formula; symmetry; theory; lowest q = 0 optical phonon frequency ν_opt (minus sign if imaginary) [1/cm]
hexagonal ordered Na₀.₇₅Li₀.₂₅S; P6̄m2, hexagonal; PET-OMAD-S (machine-learned potential); -41.38
rhombohedral ordered In₀.₂Ga₀.₈As; R3m, rhombohedral; GGA-PBE; 35.78
trigonal Hf₂TiCN₂; P3m1, trigonal; SevenNet-0 (machine-learned potential); 81.10
rhombohedral Ga₃B₂As₄Sb; R3m, rhombohedral; MACE-MPA-0+D3(BJ) (machine-learned potential); 32.07
orthorhombic In₃PAs₂; C222₁, orthorhombic; GGA-PBEsol; 50.71
orthorhombic Ni₂GaSb; Pmn2₁, orthorhombic; PET-OMat-S (machine-learned potential); 80.83
monoclinic MoReNi₄; C2/m, monoclinic; PET-OMat-S (machine-learned potential); 108.7
rhombohedral ordered YSc₀.₅In₀.₅N₂; R3̄m, rhombohedral; PET-OMAD-S (machine-learned potential); 94.71